Calculated properties

crystal	case	method	remark	result
neutral Rh atom interacting with a neutral Hg atom in vacuum	positive sign corresponds to δ+ on Hg, lowest electronic state obtained	scalar-relativistic r²SCAN	-	dipole moment at a separation of 0.9 Å -1.20 D; dipole moment at a separation of 1 Å -1.70 D; dipole moment at a separation of 1.1 Å 0.65 D; dipole moment at a separation of 1.2 Å -1.23 D; dipole moment at a separation of 1.3 Å -1.34 D; dipole moment at a separation of 1.4 Å -0.93 D
gaseous TiMeCl3	-	PBE0-D3(BJ)	-	electric dipole moment 1.54 D; highest occupied molecular orbital (HOMO) energy -8.95 eV; theoretical HOMO–LUMO gap 5.88 eV; vibrational zero-point energy 102.2 kJ mol⁻¹; S°_298 374 J/(mol K); wavenumber of the strongest IR-active mode in the harmonic approximation 564 1/cm
an isolated pair of neutral As and Ba atoms	lowest electronic state found, positive if the Ba end is positive	scalar-relativistic r²SCAN	-	dipole moment at a separation of 2.2 Å 6.80 D; dipole moment at a separation of 2.4 Å 8.50 D
neutral Mg atom interacting with a neutral Mn atom in vacuum	positive sign corresponds to δ+ on Mn, lowest electronic state obtained	scalar-relativistic r²SCAN	-	dipole moment at a separation of 0.15 Å 0.61 D; dipole moment at a separation of 0.2 Å 1.57 D; dipole moment at a separation of 0.25 Å 1.95 D; dipole moment at a separation of 0.3 Å 3.27 D; dipole moment at a separation of 0.35 Å 4.49 D; dipole moment at a separation of 0.4 Å 4.06 D
gaseous InMe2(OAc)	name: (acetato)dimethylindium	ωB97M-V without VV10//ωB97X-D3(BJ)	-	μ 0.42 D
an isolated pair of neutral Se and In atoms	lowest electronic state found, positive if the In end is positive	scalar-relativistic r²SCAN	-	dipole moment at a separation of 0.3 Å 3.20 D; dipole moment at a separation of 0.35 Å -1.37 D; dipole moment at a separation of 0.45 Å -2.46 D; dipole moment at a separation of 0.5 Å -3.41 D; dipole moment at a separation of 0.6 Å 0.16 D; dipole moment at a separation of 0.7 Å -1.09 D
neutral Al atom interacting with a neutral Rb atom in vacuum	positive sign corresponds to δ+ on Rb, lowest electronic state obtained	scalar-relativistic r²SCAN	-	dipole moment at a separation of 1.1 Å 5.81 D; dipole moment at a separation of 1.2 Å 5.85 D; dipole moment at a separation of 1.3 Å 6.02 D; dipole moment at a separation of 1.4 Å 6.26 D; dipole moment at a separation of 1.5 Å 6.52 D; dipole moment at a separation of 1.6 Å 6.76 D
neutral Br atom interacting with a neutral Tc atom in vacuum	positive sign corresponds to δ+ on Tc, lowest electronic state obtained	scalar-relativistic r²SCAN	-	dipole moment at a separation of 0.7 Å -2.42 D; dipole moment at a separation of 0.8 Å -2.41 D; dipole moment at a separation of 0.9 Å -1.58 D; dipole moment at a separation of 1 Å -0.39 D; dipole moment at a separation of 1.1 Å -1.55 D; dipole moment at a separation of 1.2 Å -1.36 D
gaseous IrH(SiH3)(acac)(cod)	acac: acetylacetonate, cod: 1,5-cyclooctadiene	ωB97X-D3(BJ)	-	dipole moment μ 3.90 D
gaseous In(NMe2)	name: (dimethylamido)indium	ωB97M-V without VV10//ωB97X-D3(BJ)	-	μ 0.34 D
gaseous quartet Rh(CH3)F5	-	ωB97X-D3(BJ)	a species has a lower, rearranged form; a species is a high-lying quartet, not what would really form	dipole moment μ 4.80 D
neutral Al atom interacting with a neutral Y atom in vacuum	positive sign corresponds to δ+ on Y, lowest electronic state obtained	scalar-relativistic r²SCAN	-	dipole moment at a separation of 1.1 Å 3.69 D; dipole moment at a separation of 1.2 Å 4.09 D; dipole moment at a separation of 1.3 Å 4.46 D; dipole moment at a separation of 1.4 Å 4.87 D; dipole moment at a separation of 1.5 Å 5.23 D; dipole moment at a separation of 1.6 Å 5.52 D